{"formula": "InGaZnO₄ with an amorphous structure", "case": "O atom (bonded to 2 In and 1 Zn; 2.76 Å from the defect) at an O vacancy (charge 0; the missing O was bonded to 1 In, 1 Ga and 2 Zn; nearest metals Zn at 1.5 Å, Ga at 2.0 Å, Zn at 2.3 Å, In at 2.9 Å and Ga at 3.3 Å)", "xc": "LAK on r2SCAN geometries", "remark": "such values missed their lab check; a learned potential made the glass; the sign means little, as η is near 1", "quadrupole coupling C_Q of ¹⁷O [MHz]": -3.67}